[GW (G0W0 from PBEsol)] monoclinic ZrK2Cl2I4 (C2/m): computed E_g^dir = 3.606 eV
[HSE03] orthorhombic BaSeBr (Immm): computed energy gap = 2.40 eV
[GW (G0W0 from r²SCAN)] Cs2TlVSe4 (I-42m), at 0.5 GPa: computed E_g^dir = 3.194 eV
[HSE] rhombohedral strontium zirconium nitride (SrZrN2) (R-3m): computed energy gap = 1.15 eV